Calculated properties

- LiAl [Fd-3m, #227], randomly distributed Al_Li substitutional defects, 6.2 defects per 100 lattice sites, i.e. 12% of the Li sublattice: GGA-PBEsol (remark: a cell changed shape, which a film might not allow) minimum Li–Li nearest-neighbor distance 2.67 Å, shortest Li–Al distance 2.65 Å, minimum Al–Al nearest-neighbor distance 2.69 Å